r²SCAN+rVV10 run on Sr₂FeH₅F (No. 107) finished: E_form = -1.1 eV atom⁻¹
r²SCAN run on NaAsSe₂ (No. 6) finished: E_form = -0.6 eV atom⁻¹
r²SCAN+rVV10 run on Cd₂AsCl₂ (No. 12) finished: E_form = -0.9 eV atom⁻¹
r²SCAN run on Li₂Hg₃PbBi₄ (No. 123) finished: E_form = -0.1 eV atom⁻¹